{"compound": "reconstructed OH-terminated amorphous Al₂O₃ surface with 5.4 HCl/nm² added", "system": "recoil ejection of AlCl3 from the surface, center-of-mass impulse on AlCl₃ along the outward normal, with its Al atom 1.57 Å below the highest atom and 1 Al-O bond to the substrate, cell area 1.11 nm², T = 0 K", "method": "RPBE on r2SCAN geometries", "remark": "not checked against measurements; a learned potential made the glass", "frozen-atom removal energy (to take neutral AlCl3 far away with every atom frozen) [eV]": 3.10}
{"compound": "non-crystalline Ga-Zn oxide of metal composition Ga:Zn = 2:1", "system": "Ga atom (bonded to 4 O at 1.82 to 1.85 Å), pristine structure from quench run 8", "method": "DFT-r2SCAN", "remark": "such values missed their lab check; a learned potential made the glass", "quadrupole coupling C_Q of ⁷¹Ga [MHz]": -7.6, "field-gradient asymmetry η": 0.29}